Calculated properties

Compound & Space group & Functional & Volume [A^3/atom] \\
\hline
CuMgAlSe3 & No. 8 & AM05 & 24 \\